[CAM-B3LYP+SOC] CsBrF2 (space group P63/mmc): calculated bandgap energy = 7.94 eV
[HSE06] AuPd2Sn (space group I-4m2): calculated bandgap energy = 0.00 eV
[HSE06] FeLaSi3 (space group I4mm): calculated bandgap energy = 0.00 eV
[AM05] Be4Te3O (space group P-43m): calculated bandgap energy = 0.00 eV
[HISS+SOC] WO3 (space group Pbcm), -0.75% uniaxial strain parallel to [100]: calculated bandgap energy = 3.27 eV [measured: WO3 (P21/c): band gap 2.7 eV (n-type)]
[r2SCAN+rVV10] CaMgSbI (space group R-3m): calculated bandgap energy = 1.81 eV
[HISS] AuHf (space group P4/nmm): calculated bandgap energy = 0.00 eV
[LDA] ordered Mg0.5Hg0.5Se (space group C2/m): calculated bandgap energy = 0.80 eV
[HSE06] Ni4TaHfSi4 (space group Cmmm), at 10 GPa: calculated bandgap energy = 0.00 eV
[HSE06@PBE] Mg2CaSb2 (space group P-3m1), +3% (0001) biaxial strain, out-of-plane dimension fixed: calculated bandgap energy = 1.16 eV
[DD-PBE0] PtCs2H2 (space group I4/mmm): calculated bandgap energy = 2.90 eV
[HISS] TiP4 (space group C2/m), keeping the VP4 lattice: calculated bandgap energy = 0.00 eV
[v2-sregTM] WV2S6 (space group R-3): calculated bandgap energy = 0.00 eV
[LDA] AlInSc2N4 (space group Pm), +1% uniaxial strain parallel to [010]: calculated bandgap energy = 1.75 eV
[r2SCAN+D3(BJ)] AgGaSeTe (space group Cc), at 6 GPa: calculated bandgap energy = 1.08 eV
[r2SCANh] InN (space group F-43m), (001) in-plane biaxial strain of -2.4%: calculated bandgap energy = 0.41 eV [measured: unstrained InN (zincblende, F-43m): band gap 0.61 eV (direct)]